DFT results

1. MnRh4NiGa2 (P4/mmm), neutral V_Ga (site 2 of 2), 32-atom supercell, referenced to the pure elements: PET-OMat-S (machine-learned potential) formation energy 3.4 eV
2. Au3Ag2In4 (P3m1), neutral In-on-Au antisite (next to 4 Ag and 4 In), 36-atom cell, from the pure elements: optB88-vdW (remark: doubtful: it includes the strain energy of another functional's geometry) formation energy 0.7 eV
3. Rb2H2SeO2Cl4 (Cmc21), neutral Li_i, 44-atom supercell, referenced to the pure elements: MACE-MPA-0+D3(BJ) (machine-learned potential) formation energy -2.6 eV
4. Ag3NbSe2Te2 (Cmm2), neutral Nb_Te, 32-atom supercell, referenced to the pure elements: DFT-PBEsol formation energy 5.4 eV
5. Hf6FeGe2 (P31m), neutral Hf_i, 27-atom supercell, referenced to the pure elements: hybrid DFT (HSE06) (remark: doubtful: it includes the strain energy of another functional's geometry) formation energy 3.5 eV
6. BaCaHf2O6 (Imm2), neutral V_O (site 2 of 3), 30-atom supercell, referenced to the pure elements: MACE-MPA-0+D3(BJ) (machine-learned potential) formation energy 6.7 eV
7. Li5NBr2 (Immm), neutral N_Br, 40-atom supercell, referenced to the pure elements: r2SCAN+D3(BJ)-ATM formation energy 6.1 eV
8. Pb3CdSe3Te (R3m), neutral Pb-on-Te antisite, 32-atom cell, from the pure elements: DFT-PBEsol formation energy 2.3 eV
9. Ca2Pt4ZnSn3 (P-4m2), neutral V_Ca, 30-atom supercell, referenced to the pure elements: DFT (r2SCAN) formation energy 3.2 eV
10. La2Cu2P3 (P-1), neutral V_Cu (5-fold site), 28-atom supercell, referenced to the pure elements: hybrid DFT (HSE06) (remark: doubtful: it includes the strain energy of another functional's geometry) formation energy 1.6 eV
11. ScIr2In (Fm-3m), neutral V_In, 32-atom supercell, referenced to the pure elements: DFT (LDA) (remark: doubtful: it includes the strain energy of another functional's geometry) formation energy 3.9 eV
12. Y2CrMnO6 (P21/c), neutral Cr-on-Y antisite, 40-atom cell, from the pure elements: DFT-PBEsol (remark: not the ground state) formation energy 5.8 eV